Calculated properties

Q: What does r2SCAN meta-GGA give for PdSrBaO3 (space group C2/m)?
A: The highest polar longitudinal optical phonon frequency is 667 cm-1.